According to r2SCAN, Ge in −4% strained Si(001) in the presence of H (Δμ = −0.148 eV) has a surface energy γ of 0.428 J/m2, a surface-clearing potential of -1.03 eV, an absolute chemical potential offset from the nearest phase boundary of 0.042 eV and a ΔE_seg of -0.0281 eV.